* RhAl3 (space group P6_3/mmc, no. 194): PET-MAD-S 1.6 (machine-learned potential) E_f -0.71 eV/atom